First-principles data

Y₃HgS in #62 by linear response in r2SCAN → dimensionless e-ph coupling constant 0.29
MgBeSi₂P₄ in #82 by r2SCAN+rVV10 → magnetic moment 0.00 μB per atom
Ga4SbSe3 in I4/mmm by r2SCAN+rVV10 → atomic volume 21.0 A^3/atom
pyrite-type CdSe₂ in #205, temperature: 600, carriers: electrons, doping: 19 by r2SCAN's bands with HSE06's correction to the gap (with spin-orbit coupling) → computed SOC-corrected band gap 1.48 eV
foordite tin niobate, element: Sn by r2SCAN, harmonic → lowest zone-centre optical mode frequency calculated with r2SCAN (negative if imaginary) 50 1/cm, max. phonon frequency at q = 0 (r2SCAN, without NAC) 894 1/cm, lowest wavenumber of the cell-doubling phonons calculated with r2SCAN (negative if imaginary) 48 1/cm, most negative vibrational frequency with the r2SCAN meta-GGA (0 if all frequencies are real) 0 1/cm, highest r2SCAN phonon frequency 911 1/cm, phonon DOS centroid (r2SCAN) 346 1/cm
Li2SiO3 in Cmc21 by Meep, on r2SCAN with the gap of HSE06 → zone efficiency of a planar lens at 365 nm 21.6 %
Pr₅As₄S in #87, (310)-oriented surface by r²SCAN → electron work function 3.28 eV
Hf₃AlC in #63 by Eliashberg theory (on r2SCAN's linear response, with PBEsol's spin-orbit correction) → r2SCAN λ⟨ω²⟩ with spin-orbit correction where applied 309 meV², electron-phonon-coupling-weighted log-average phonon energy 18.1 meV